tetragonal zirconia-structured ZrO$_{2}$ (101)–Pd (001) interface by r²SCAN+rVV10 -> interface spacing 1.73 Å
polar orthorhombic hafnia-structured ZrO$_{2}$ (100)–Pb (111) interface by r²SCAN+rVV10 -> interface spacing 2.73 Å
baddeleyite-structured ZrO$_{2}$ (111)–Au (001) interface by r²SCAN+rVV10 -> interface spacing 2.02 Å
Sr-terminated SrHfO$_{3}$ (010)–Mo (110) interface by r²SCAN+rVV10 -> interface spacing 2.41 Å